Simulation summary

DFT-r2SCAN predicts that a regular Si-Ge bond near the interface of SiO2 on Ge(001) (0.2 Å into the amorphous SiO2 from interface 2, total charge 0, reaction: Si-Ge + HF → Si-F + H-Ge) (remark: one path at one site in one model; an end point may not be fully relaxed; not checked against measurements) has an energy of the transition state relative to the neutral site alone and HF in the gas of 1.08 eV and an energy of the final state relative to the neutral site alone and HF in the gas of -0.68 eV.
HISS predicts that a regular Hf-O bond near the interface of HfO2 on Si(001) (1.7 Å into the amorphous HfO2 from interface 1, the upper (001) face of Si against HfO2, total charge 0, reaction: among the atoms of Hf-O + HF, a step that breaks Si-O, O-Hf, O-H and Hf-F and forms Si-F, O-H and O-Hf) (remark: one path at one site in one model; a more direct path may be much lower; not checked against measurements) has an energy of the transition state relative to the neutral site alone and HF in the gas of 1.87 eV.
DFT-HSE06 gives a regular Hf–O bond near the HfO$_{2}$/Ge(001) interface (1.8 Å into the amorphous HfO2 from interface 1, the upper (001) face of Ge against HfO2, total charge 0, reaction: among the atoms of Hf-O + HF, a step that breaks O-Hf, O-Hf, O-Hf, O-Hf, Hf-O and O-H and forms O-Hf and O-H) (remark: one path at one site in one model; a more direct path may be much lower; not checked against measurements) an energy of the transition state relative to the neutral site alone and HF in the gas of 0.43 eV.
r2SCAN+rVV10 predicts that a regular Si-O bond near the interface of HfO2/SiO2 on Si(110) (1.0 Å into the amorphous SiO2 from interface 1, the upper (110) face of Si against SiO2, total charge 0, reaction: among the atoms of Si-O + HF, a step that breaks O-H and F-H and forms O-H, Si-F, O-Hf and Si-F) (remark: one path at one site in one model; a more direct path may be much lower; not checked against measurements) has an energy of the transition state relative to the neutral site alone and HF in the gas of 0.59 eV.
r2SCAN+rVV10 gives a regular Si-O bond near the interface of SiO$_{2}$ on Si(001) (0.7 Å into the amorphous SiO2 from interface 1, total charge 0, reaction: among the atoms of Si-O + HF, a step that breaks F-H and forms Si-F and O-H) (remark: one path at one site in one model; a more direct path may be much lower; not checked against measurements) an energy of the transition state relative to the neutral site alone and HF in the gas of 0.73 eV.